the reaction MoF6* → MoF5* + F* on Mo(110) precovered with 10.7 NH per nm², 1.12 nm² cell / harmonic transition-state theory on optB88-vdW//rev-vdW-DF2 (remark: the same calculation in rev-vdW-DF2 missed its lab check on clean surfaces' barriers; any barrier to entering the layer is left out; DFT didn't follow the whole path; may be too fast, as any rise to the separated fragments isn't counted) / log10 γ (reaction probability per gas-phase collision with the surface, no blocking by the layer, 300 °C): 0.0
surface reaction CH3OH(ads) → CH3O(ads) + H(ads) on Ru(0001) precovered with 1.3 ethylcyclopentadienyl groups per nm², 1.59 nm² cell / harmonic transition-state theory on r2SCAN+rVV10//rev-vdW-DF2 (remark: the same calculation in rev-vdW-DF2 missed its lab check on clean surfaces' barriers; any barrier to entering the layer is left out) / log10 γ (reaction probability per gas-phase collision with the surface, no blocking by the layer, 300 °C): -0.4
the reaction Rh(C2H4)2(Cp)* → Rh(cyclo[CCHCHCHCH])(C2H4)2* + H* on Rh(111) precovered with 5.1 O per nm², 1.57 nm² cell / harmonic transition-state theory on RPBE//rev-vdW-DF2 (remark: any barrier to entering the layer is left out; may be too fast, as any rise to the separated fragments isn't counted) / log10 γ (reaction probability per gas-phase collision with the surface, no blocking by the layer, 300 °C): -11.2
reaction Al(CH3)2Cl* → Al(CH3)2* + Cl* on Al-terminated θ-CuAl2(001) precovered with 2.2 acac per nm², 1.83 nm² cell, acac: acetylacetonate / harmonic transition-state theory on rev-vdW-DF2 (remark: this method missed its lab check on clean surfaces' barriers; the layer has a lower arrangement that the search missed; the saddle has no imaginary mode on a rigid slab; the surface itself rearranges; any barrier to entering the layer is left out; may be too fast, as any rise to the separated fragments isn't counted) / log10 γ (reaction probability per gas-phase collision with the surface, no blocking by the layer, 300 °C): -0.6
Cl transfer to the surface (MoCl5* → MoCl4* + Cl*) on the Si-terminated (112) slab of tetragonal MoSi2 with a preadsorbed Mo layer of 19.4 atoms nm⁻², 1.24 nm² cell / harmonic transition-state theory on RPBE//rev-vdW-DF2 (remark: the saddle has no imaginary mode on a rigid slab; may be too fast, as any rise to the separated fragments isn't counted; further bonds break past the saddle) / log10 γ at 300 °C, γ = reaction probability per gas-surface collision: 0.0
the reaction CH3CH(CH3)CH3* → CH3CH(CH2)CH3* + H* on Al-terminated γ-TiAl(110) / harmonic transition-state theory on RPBE//rev-vdW-DF2 / log10 γ at 300 °C, γ = reaction probability per gas-surface collision: -19.2
reaction Ir(EtCp)(cod)* → Ir(cyclo[C(CHCH3)CHCHCHCH])(cod)* + H* on Ir(111) precovered with 1.2 (EtCp) per nm², 1.61 nm² cell, cod: 1,5-cyclooctadiene / harmonic transition-state theory on RPBE//rev-vdW-DF2 (remark: the barrier may be too high, as the path starts above the reactants' lowest state; any barrier to entering the layer is left out; may be too fast, as any rise to the separated fragments isn't counted) / log10 γ (reaction probability per gas-phase collision with the surface, no blocking by the layer, 300 °C): -21.9
reaction Ti(N(CH3)2)4* → Ti(N(CH3)2)3* + N(CH3)2* on Si-terminated C54-TiSi2(111) precovered with 17.6 Ti per nm², 1.82 nm² cell / harmonic transition-state theory on rev-vdW-DF2 (remark: this method missed its lab check on clean surfaces' barriers; the barrier may be too high, as the path starts above the reactants' lowest state; the program warned about an electronic state; may be too fast, as any rise to the separated fragments isn't counted) / log10 γ at 300 °C, γ = reaction probability per gas-surface collision: 0.0
the reaction Al(C2H5)3* → Al(C2H5)2* + C2H5* on Al/Ni-terminated NiAl(110) precovered with 6.4 Cl per nm², 0.94 nm² cell / harmonic transition-state theory on rev-vdW-DF2 (remark: this method missed its lab check on clean surfaces' barriers; the layer rearranges into a higher form than its reference, and a lower one may exist; the search may have missed a lower arrangement of the layer; may be too fast, as any rise to the separated fragments isn't counted) / log10 γ (reaction probability per gas-phase collision with the surface, no blocking by the layer, 300 °C): -2.0